Calculations on the first transition state in the aqueous cleavage of the Si-O bond of Si(OH)3-OB(OH)2 (a cluster model of borosilicate glass) by OH⁻ with N(CH3)4⁺ (3 further explicit waters, etchant at 1 mol/L, its parts already together, associative path; at this point: Si-O forms and 2 H transfers) with ωB97M-V/SMD//B3LYP-D4 yield a Si(central)–O(leaving) Wiberg index of 0.57, an IAO-derived charge of the silicon center of 1.88 e, an IAO atomic charge on the departing O atom of -0.88 e and a Si-O WBO (bond being formed) of 0.30.

Calculations on the reaction Rh(C2H4)2(acac)* → Rh(CH3C(O)CHC(CH2)O)(C2H4)2* + H* on Rh(111) precovered with 6.4 CH3 per nm² (1.57 nm² cell, acac: acetylacetonate) with RPBE//rev-vdW-DF2 (remark: the barrier may be too high, as the path starts above the reactants' lowest state; it binds differently on the clean surface) yield a transition-state energy relative to that on the clean surface, both referenced to the gas phase of 2.18 eV.

Calculations on a pair made of a substitutional fluorine impurity at the oxygen site and hydrogen in an interstitial position in polar orthorhombic hafnium(IV) oxide in No. 29 (charge -1, spin 1/2, on the O site with 3 Hf at a mean 2.10 Å, about C1 symmetry, nucleus: O with 3 Hf at 2.04 to 2.14 Å and 1 H at 2.31 Å, 2.14 Å from the atom with the most spin) with HSE (remark: this charge is never the stable one; the electron may be partly the host's own) yield an a<sub>iso</sub>(¹⁷O) of -15.0 MHz, an anisotropic ¹⁷O hyperfine coupling constant b (A∥ = a + 2b) of -5.61 MHz, an oxygen-17 quadrupole coupling constant (QCC) of 1.78 MHz, an EFG asymmetry parameter η of 0.03, a net spin within the atom's Voronoi cell of 0.070 electrons and an integrated s spin density inside the atomic PAW sphere of 0.002 electrons.

With transition-state theory on RPBE with PBEsol's prefactor, we obtain for a single Sb adatom at an A step (with a square microfacet) of Pt(111) (remark: the same calculation in r2SCAN+rVV10 missed its lab check on barriers) a jump rate per path parallel to the step at its foot, 25 °C of 120 s⁻¹, a jump rate per path parallel to the step at its foot, 100 °C of 15000 s⁻¹, a jump rate per path parallel to the step at its foot, 250 °C of 3.5e+06 s⁻¹ and a jump rate per path parallel to the step at its foot, 400 °C of 7.3e+07 s⁻¹.

Calculations on a Zn atom (bonded to 4 O; 2.06 Å from the defect) at an O vacancy holding two H (charge +2; as one H on metal and a hydroxyl; the missing O was bonded to 1 Ga and 3 Zn; nearest metals Ga at 1.6 Å, Zn at 2.1 Å, Zn at 2.1 Å, Zn at 2.6 Å and In at 3.4 Å) in amorphous In-Ga-Zn oxide (In:Ga:Zn = 1:3:6) with LAK on r2SCAN geometries (remark: such values missed their lab check; a learned potential made the glass) yield an electric quadrupole interaction constant C_Q(⁶⁷Zn) of -20.1 MHz.

Calculations on InSb:C (F-43m, N_C = 4.5×10²⁰ cm⁻³, 3.12% of Sb sites) (periodic array of neutral dopants, at the undoped r2SCAN+rVV10 lattice, no spin-orbit coupling) with r²SCAN (remark: not checked against measurements) yield a calculated band gap E<sub>g</sub> of the undoped host of 0.112 eV.

Calculations on a Zn atom (in C2H5Zn; bonded to C, and to 2 S of the surface) of the adsorbed product of the step S-H* + ZnEt2 → S-ZnEt* + C2H6 on Ge(100)-(2×1), with one SH and one H on each dimer, and every SH on the same side of the row (coverage 0.78 per nm²) with HSE06 ΔSCF on r2SCAN+rVV10 geometries (remark: its lab check passed, but had no case like this; its calibration, in a metal, may not carry over; the product may have lower forms) yield a binding energy E<sub>b</sub> of the zinc 2p3/2 level with respect to the vacuum level of the surface without adsorbates (calibrated to one measured line) of 1026.94 eV.

Calculations on Al2 adsorbed on single-layer 1T-HfS<sub>2</sub> (lowest form found, unreacted with the surface) with GGA-PBEsol (remark: the same calculation in r2SCAN+rVV10 missed its lab check) yield an energy gain per atom on clustering of isolated adatoms (positive if clustering is favourable) of -0.08 eV, a binding energy of one atom to the rest of the adsorbed cluster, relative to an isolated adatom (positive if bound) of -0.15 eV, an E/atom above the bulk metal of 1.03 eV and a per-atom atomisation energy of the adsorbed cluster into gas-phase atoms, leaving the clean slab of 2.78 eV.

Calculations on an unsupported Ø 2 nm nanowire with [111] axial orientation, made of IrAl in No. 221 (122 atoms per repeat, as Al61Ir61, 300 K, current along the wire) with RPBE on rescaled r2SCAN geometries (remark: not checked against measurements) yield a ballistic conductance at E − E<sub>F</sub> = -0.2 eV of 8.52 G₀, a ballistic conductance at E − E<sub>F</sub> = -0.1 eV of 7.82 G₀, a ballistic conductance at E − E<sub>F</sub> = +0.1 eV of 12.7 G₀ and a ballistic conductance at E − E<sub>F</sub> = +0.2 eV of 14.5 G₀.

With GGA-PBEsol, we obtain for C diffusion along the coincidence interface of Mo(110) with N-terminated wurtzite AlN(000-1) (matched at 6:5 surface cells, rotated by 19.5°, AlN strained by 1.4% and -0.6%) (remark: the same calculation in r2SCAN missed its lab check; an idealized interface; some host atoms leave their sites in the lowest form) a Q ∥ [-111] (incl. any defect formation) of 1.89 eV, a Q ∥ [1-12] (incl. any defect formation) of 1.89 eV, a change in diffusion activation energy from bulk to boundary (direction of lowest activation energy) of 0.55 eV and an effective boundary activation energy with segregation, Q<sub>gb</sub> + E<sub>seg</sub>, minus the bulk activation energy (lowest-Q direction) of -0.50 eV.

With r2SCAN-D4//ωB97X-D3(BJ) (ωB97X-V for some structures), we obtain for gas-phase ligand exchange between ReCl<sub>5</sub> and SiH<sub>2</sub>I<sub>2</sub> to form ReCl<sub>4</sub>I and SiH<sub>2</sub>ClI (remark: not checked against measurements; strong spin-orbit coupling is left out) a TS enthalpy relative to isolated reactants (triplet surface, T = 298 K) of 42.5 kJ mol⁻¹.

Calculations on layered hexagonal (held flat) Al0.75Sc0.25N with C on 4.17% of the anion sites and O on 4.17% of the anion sites (stress-free, one quasi-random Al36Sc12C2N44O2 cell) with GGA-PBEsol (remark: not checked against measurements) yield a lattice constant a of 3.392 angstrom and a c-axis lattice constant of 4.288 angstrom.